First-principles data

- Y<sub>2</sub>C<sub>2</sub>IBr, 2D form: revPBE (remark: doubtful: it includes the strain energy of another functional's geometry) mixing energy relative to isostructural YCBr and YCI sheets 0.013 meV atom⁻¹